Within PET-OMat-S (machine-learned potential), Al₃AsSb₂ (P3m1, No. 156) is found to have a K0 of 53 GPa.

Nb₂S₂TeSe (R3m, No. 160) (2 + 2 superlattice) was studied in rev-vdW-DF2, where its density of electronic states g(E) within roughly 0.4 eV on either side of the Fermi level equals 0.749 states/eV per atom.

A two-dimensional (2D) nanosheet of MoS₂ (molybdenum sulfide) (two layers, turned 180°, S over a hollow) was studied in MS2, where its electron affinity equals 4.4 eV.

Within vdW-DF-C09, BiLi₂SbS₄ (Pmma, No. 51) (2 + 2 superlattice) is found to have an enthalpy of formation of -0.9 eV/atom.

A two-dimensional (2D) nanosheet of BiScSe₂Te (two layers, parallel, Te over a deeper Se) was studied in PBE+D3(BJ), where its interlayer binding energy of the bilayer equals 0.408 J/m2.

SnMnCu₂Se₂S₂ (P4̄2₁m, No. 113) (2 + 2 superlattice) was studied in DFT-PBE, where its enthalpy of formation equals -0.4 eV/atom.

GdScO3 (P3m1) (1 + 1 superlattice) was studied in DFT-PBE, where its harmonic mean of the directional hole effective masses equals 1.044 m0 and its largest atomic spin magnetic moment equals 6.766 Bohr magnetons.

Within PET-OMat-S (machine-learned potential), intermetallic Co₂AgZn (C2/m, No. 12) is found to have a K0 of 130 GPa.

FeSeS (P2/m, No. 10) (1 + 1 superlattice) was studied in DFT-PBEsol, where its shear sound speed (polycrystalline) equals 4.218 km s⁻¹ and its Debye temperature from elastic constants equals 567.7 K.

Within PBE+D3(BJ), a sheet of InGaS2 (two layers, turned 180°, S over a hollow) is found to have a unit-cell parameter a of 3.728 Å, an average distance from each atom to its closest neighbor of 2.447 Å, a thickness excluding van der Waals radii of 12.83 Å and an interlayer separation d (center to center) of 7.882 Å.

Within PET-OMat-S (machine-learned potential), Co2AgPd (P-6m2) (4 + 4 superlattice) is found to have an enthalpy of formation of 0.3 eV/atom.

Within AM05, ordered CsI₀.₅Br₀.₅ (P4/mmm, No. 123) (1 + 1 superlattice) is found to have a K0 of 10 GPa.